Calculated properties

ordered CsK1.5Na0.5H2Cl [C2] was studied in r2SCAN+D4 (remark: without LO-TO splitting), where its highest-frequency Γ mode without LO–TO splitting equals 942 cm-1.
CdPbSnTe3 [P3m1] was studied in PET-OMAD-S (machine-learned potential) (remark: without LO-TO splitting), where its highest-frequency Γ mode without LO–TO splitting equals 134 cm-1.